DFT results

r2SCAN+D4 run on bismuth tribromide (Immm, #71) finished: calculated bandgap = 1.79 eV
DFT-HSE06 run on Li₂ZrMoO₆ (R3, #146) finished: calculated bandgap = 4.20 eV
DFT-PBE run on Nb₂W₂Al₁₁ (C2/m, #12) finished: calculated bandgap = 0.00 eV
DFT-HSE06 run on cadmium(II) oxide (P6₃/mmc, #194) finished: calculated bandgap = 1.11 eV; vs measured: CdO (phase not stated): band gap 0.84 eV (low-temperature data where available)
DD-RSH-CAM run on Na3Sc7S12 (C2/m) finished: calculated bandgap = 2.89 eV
DFT-HSE06 run on SiNI (Pca2₁, #29) finished: calculated bandgap = 3.57 eV
DFT-r2SCAN run on Cs₂Rb₂HgO₂ (P3m1, #156) finished: calculated bandgap = 0.13 eV
DFT-HSE06 run on BaI2 (P4/nmm) finished: calculated bandgap = 3.94 eV
r2SCAN+rVV10 run on InI₂F (P6₃/mmc, #194) finished: calculated bandgap = 0.48 eV
DFT-HSE06 run on BaZr₂SnO₆ (R3m, #160) finished: calculated bandgap = 3.94 eV
r2SCAN+rVV10 run on barium metasilicate (Pnma, #62) finished: calculated bandgap = 4.20 eV
DFT-HSE06 run on LiHf₂N₃ (C2/m, #12) finished: calculated bandgap = 1.50 eV
DFT-r2SCAN run on silver(I) selenide (Pbcm, #57) finished: calculated bandgap = 1.43 eV; vs measured: Ag2Se (orthorhombic, P212121): band gap 0.15 eV
DFT-HSE06 run on potassium trifluoroberyllate (Pnma, #62) finished: calculated bandgap = 9.33 eV
DFT-HSE06 run on CdAsP (I2₁2₁2₁, #24) finished: calculated bandgap = 1.15 eV
DFT-r2SCAN run on NaInS2 (Pna21) finished: calculated bandgap = 2.61 eV; vs measured: NaInS2 (R-3m): band gap 2.3 eV
DFT-r2SCAN run on YZn5 (P6/mmm) finished: calculated bandgap = 0.00 eV
DFT-HSE06 run on Ca2TiO4 (I4/mmm) finished: calculated bandgap = 3.49 eV
DFT-HSE06 run on CsAl(CO₃)₂ (R3̄, #148) finished: calculated bandgap = 6.35 eV
GW (G₀W₀@r2SCAN) run on Na₄CaP₂ (R3̄m, #166) finished: calculated bandgap = 2.06 eV
GW (G₀W₀@r2SCAN) run on HfZrO4 (Pm) finished: calculated bandgap = 5.60 eV
DFT-HSE06 run on MgCuAs (P4/nmm, #129) finished: calculated bandgap = 0.23 eV
DFT-HSE06 run on NaMn₂SbSe (P4mm, #99) finished: calculated bandgap = 1.31 eV
DFT-HSE06 run on RbF₃ (R3̄m, #166) finished: calculated bandgap = 4.26 eV
an optimally tuned hybrid with spin-orbit coupling run on Hg₂NbCl₇ (Cc, #9) finished: calculated bandgap = 3.37 eV
DD-r2SCANH with spin-orbit coupling run on BaSbO2I (Cmcm) finished: calculated bandgap = 4.39 eV
r2SCAN+rVV10 run on GaTeI (Pnnm) finished: calculated bandgap = 1.87 eV
DFT-r2SCAN run on α-sodium ferrite (R3̄m, #166) finished: calculated bandgap = 1.47 eV
r2SCAN+rVV10 run on ScSb₂S₄I (C2/m, #12), spin polarisation off finished: calculated bandgap = 1.73 eV
HSE06+D3 run on GaSeI (R3m, #160) finished: calculated bandgap = 0.97 eV
DFT-HSE06 run on radium carbonate (P6₃mc, #186) finished: calculated bandgap = 5.95 eV
DFT-r2SCAN run on SiB₂N₃ (Imm2, #44) finished: calculated bandgap = 3.39 eV